[r²SCAN] K2MoOCl5 (I4mm): computed VBM–CBM gap = 1.41 eV
[HSE06@PBE] Tl2SnCl6 (Fm-3m), +0.75% biaxial strain in the (001) plane: computed VBM–CBM gap = 3.42 eV
[LAK] Li2SrSnSe4 (I-42m): computed VBM–CBM gap = 2.41 eV
[HSEsol] HfCd (P4/nmm): computed VBM–CBM gap = 0.00 eV